Computed values

r2SCAN predicts that Cs₄LiNi₅S₈ in P1, no. 1 (mid pair) has an energy change ΔE on forming the pair from isolated defects of -0.006 eV.

SOGGA predicts that a (110) thin film of Ni₂AgSi (with a thickness of about 8 Å, orientation given in the ordered crystal's own axes) has a work function Φ of 4.58 eV.